Calculated properties

According to r2SCAN ΔSCF on HSE06 geometries, a Si atom (bonded to 1 O at 1.64 Å and 3 Si at 2.33 to 2.35 Å; 2.9 Å from the defect's centre; 2.4 Å into the Si from the interface) at a regular Si-Si bond with added F (charge 0; spin moment 1 μB; 0.5 Å into the Si from the interface) in a stack of SiO₂ film on the Si(001) substrate in model 3 (remark: atoms' shifts narrowly missed their lab check; one small model of the interface; the mean of any spin-split line; the passivant doesn't stay bonded at the defect; the named bond stays whole, and another breaks; the frozen core made Si's shifts 12% too large in test molecules) has a core-level Si 2p binding-energy shift (relative to the same atom without the defect) of 0.05 eV.